DFT results

When a (10$\bar{1}$0) slab of wurtzite InAs (7.5 Å film) is calculated with LDA (remark: doubtful: it includes the strain energy of another functional's geometry), the surface formation energy is 0.53 J/m2. Experimentally, InAs (F-43m) has a surface energy of 0.43 J/m² (single crystal, (110) face, indentation).
When the CsI2In (10-10) surface (No. 164) (4.5-Å-thick slab) is calculated with PBE, the valence band maximum below the vacuum level is 5.08 eV.
When a neutral vacancy on the In sublattice (V$_{\mathrm{In}}$) in indium gallium aluminum arsenide (In$_{2}$GaAl$_{3}$As$_{6}$) (C2/m) (36-atom cell, from the pure elements) is calculated with r2SCAN, the E$_{form}$ is 0.93 eV.
We ran PBEsol on the (110) surface of MoGeSi (C2/m) (12.0 Å film) and found that its surface formation energy is 2.14 J/m2.